Simulation summary

| crystal | space group | functional | average volume per atom [A^3/atom] |
|---|---|---|---|
| S3Se2Te2Zn7 | Imm2, No. 44 | PBEsol | 22.4 |
| Mg6NiO8 | Fm-3m, No. 225 | MACE-MPA-0+D3(BJ) (machine-learned potential) | 9.8 |